Computed values

r2SCAN+U+rVV10 shifted to the HSE06 gap gives Rb3PbMn2Br9 (P-3m1) a direct absorption edge (α = 1 μm⁻¹) of 4.03 eV, a calculated absorption onset energy minus bandgap of 0.42 eV, a direct absorption edge (α = 10 μm⁻¹) of 4.16 eV, an α_dir(589 nm) of 0.00 per μm and a η_max of an ideal 0.5 μm thick solar cell (direct transitions only) of 0.0 %.

r2SCAN gives intermetallic HfTiMn (Imma) an unscreened free-electron (Drude) plasma energy of 2.42 eV, a lowest bare plasma energy over all polarisations of 2.13 eV, a ħω of the lowest plasmon of 8.10 eV, a solar-weighted absorptance of an optically thick sample of 42 %, a luminous transmittance of a 10 nm thick film of 19 % and a width of the hyperbolic region of 0.00 eV.

r2SCAN+U predicts that the zinc aluminum chromium oxide Zn3Al4Cr2O12 (C2/m) has an E_f of -2.7 eV per atom.

r2SCAN gives FePtSb4 (P2/m) a per-atom electron population of the occupied Fe(3d) states of 7.0, a normalized first moment of the occupied Fe 3d projected density of states about EF of -2.00 eV, a per-atom electron population of the occupied Pt(5d) states of 9.0, a normalized first moment of the occupied Pt 5d projected density of states about EF of -4.04 eV, a per-atom electron population of the occupied Sb(5s) states of 1.7 and a normalized first moment of the occupied Sb 5s projected density of states about EF of -9.45 eV.